With SOGGA11, we obtain for the neutral Ge vacancy (site 8 of 11) in ordered Ge0.6875Si0.3125 (#8) (calculated in a cell of 48 atoms) a computed electronic gap between occupied and empty levels of 0.000 eV.
Calculations on a Ga-for-Zn substitution (next to 1 S and 3 Te) in ordered Cd0.25Zn0.75S0.5Te0.5 (#160) (1 out of 12) with PBEsol yield a computed electronic gap between occupied and empty levels of 0.000 eV.
Calculations on a Ta-for-Al substitution (13-fold site) in Fe3Al2Si3 (#2) (1 out of 8) with AM05 yield a computed electronic gap between occupied and empty levels of 0.000 eV.
With DD-r²SCANH, we obtain for As substituting for S (next to 4 Mg) in Mg3Cd3S2Se4 (P3m1) (1 in 8) a computed electronic gap between occupied and empty levels of 1.661 eV, a total spin moment per cell of 1 Bohr magnetons and a maximum atom-resolved spin moment of 0.440 Bohr magnetons.
Calculations on a Pb-for-Ga substitution (site 2 of 4) in ordered Ga0.8Al0.2P0.6Sb0.4 (#8) (1 out of 12) with PBEsol yield a computed electronic gap between occupied and empty levels of 0.000 eV.
With HSE06+D3(BJ), we obtain for BiSb11Te12 (#6) (short dopant–dopant distance) (remark: doubtful: the k-points may have missed a band edge, or a crossing of bands) a computed electronic gap between occupied and empty levels of 0.056 eV.
With r²SCAN0, we obtain for a neutral Ga-on-Al antisite (site 2 of 2) in GaAl3As4 (I-42m) (32-atom cell) a computed electronic gap between occupied and empty levels of 2.873 eV.
With SOGGA11-X, we obtain for Ga substituting for Ta in ferroelectric LiTaO3 (R3c) (12.5% Ga) a computed electronic gap between occupied and empty levels of 3.319 eV, a total spin moment per cell of 2 Bohr magnetons and a maximum atom-resolved spin moment of 0.546 Bohr magnetons.
With HSE06, we obtain for a vanadium-for-In substitution in delafossite silver indium oxide (#166) (1 out of 7) a computed electronic gap between occupied and empty levels of 1.312 eV, a total spin moment per cell of 1.999 Bohr magnetons and a maximum atom-resolved spin moment of 1.870 Bohr magnetons.
Calculations on In2AlBSb4 (Pmm2) with r²SCAN yield a computed electronic gap between occupied and empty levels of 0.000 eV.
Calculations on a Cs-for-K substitution in ordered K0.5Na0.5RuO3 (#15) (1 out of 4) with HSE06 (remark: not the ground state; doubtful: two programs disagree under PBEsol) yield a computed electronic gap between occupied and empty levels of 2.332 eV and a total spin moment per cell of 8 Bohr magnetons.
With SOGGA, we obtain for a Pb-for-Ga substitution (2-fold site) in iron trigallide (#136) (8.33% Pb doping) a computed electronic gap between occupied and empty levels of 0.000 eV.
Calculations on Ir substituting for Ti in BaTiO3 (Amm2) (12.5% Ir) with M06-SX yield a computed electronic gap between occupied and empty levels of 1.716 eV, a total spin moment per cell of 1 Bohr magnetons and a maximum atom-resolved spin moment of 0.694 Bohr magnetons.
Calculations on Li2AgTlCl6 (#146) with DD-PBE0 yield a computed electronic gap between occupied and empty levels of 3.452 eV.
Calculations on La8PtGe5 (I-4) with SCAN+rVV10 yield a computed electronic gap between occupied and empty levels of 0.000 eV.
Calculations on GeSb2S4 (R3m) with HSE06@PBE yield a computed electronic gap between occupied and empty levels of 0.139 eV.
Calculations on the neutral Br vacancy in YInSnBr6 (#149) (calculated in a cell of 27 atoms) with DSH yield a computed electronic gap between occupied and empty levels of 2.446 eV, a total spin moment per cell of 1 Bohr magnetons and a maximum atom-resolved spin moment of 0.311 Bohr magnetons.
Calculations on a Pt-for-Pb substitution in rocksalt lead monoselenide (12.5% Pt doping) with rVV10 yield a computed electronic gap between occupied and empty levels of 0.044 eV.
Calculations on a Sb-for-Te substitution in Mo3S3Se2Te (#156) (1 out of 4) with rVV10 yield a computed electronic gap between occupied and empty levels of 0.000 eV.
Calculations on the neutral Br vacancy (site 2 of 3) in molybdenum(IV) bromide (#12) (calculated in a cell of 30 atoms) with LDA (remark: doubtful: the moment doesn't fit the electron count, so bands are partly filled on this k-mesh) yield a computed electronic gap between occupied and empty levels of 0.000 eV.
With DD-PBE0, we obtain for a vanadium-for-Nb substitution in NbGaF6 (#148) (1 out of 4) a computed electronic gap between occupied and empty levels of 4.383 eV.
With optB88-vdW, we obtain for a Cd-for-Mo substitution in Chevrel-phase Mo3Te4 (1 out of 12) a computed electronic gap between occupied and empty levels of 0.000 eV.
Calculations on a neutral Sb interstitial in Ga5Al2As6Sb (R3m) (42-atom cell) with PBEsol+D3(BJ) (remark: doubtful: the moment doesn't fit the electron count, so bands are partly filled on this k-mesh) yield a computed electronic gap between occupied and empty levels of 0.000 eV.
With LDA, we obtain for a Bi-for-Sn substitution (site 2 of 2) in ordered Zr0.5Ti0.5SnSe4 (#156) (1 out of 6) a computed electronic gap between occupied and empty levels of 0.000 eV.
With HSE06, we obtain for a Sn-for-Sb substitution in CdSbP (#5) (1 out of 8) a computed electronic gap between occupied and empty levels of 0.000 eV.
Calculations on the neutral In vacancy (site 5 of 5) in In5GaPSb5 (#8) (calculated in a cell of 36 atoms) with r²SCAN yield a computed electronic gap between occupied and empty levels of 0.000 eV.
Calculations on an O-for-F substitution (next to 2 Cd) in ordered RbMg0.5Cd0.5F3 (#123) (1 out of 18) with PBEsol yield a computed electronic gap between occupied and empty levels of 0.184 eV.
Calculations on a Si-for-Sb substitution (site 2 of 3) in Ga6P2AsSb3 (#156) (1 out of 9) with vdW-DF yield a computed electronic gap between occupied and empty levels of 0.000 eV.
With HSE06, we obtain for Sn substituting for As in BaZrAs2O8 (P-3) (1 in 6) a computed electronic gap between occupied and empty levels of 2.951 eV, a total spin moment per cell of 1 Bohr magnetons and a maximum atom-resolved spin moment of 0.706 Bohr magnetons.
With r²SCAN, we obtain for a neutral O vacancy (next to 3 Mo) in WMoO4 (P-6m2) (under +2% of biaxial strain in the (0001) plane, 24-atom cell) a computed electronic gap between occupied and empty levels of 0.000 eV.
With HSE06, we obtain for Ge substituting for As (site 1 of 4) in In5GaAs4Sb2 (P3m1) (1 in 12) a computed electronic gap between occupied and empty levels of 0.000 eV.
Calculations on an Ag-for-Cu substitution in ScCuHfSe4 (#74) (1 out of 4) with r²SCAN+rVV10 yield a computed electronic gap between occupied and empty levels of 0.115 eV.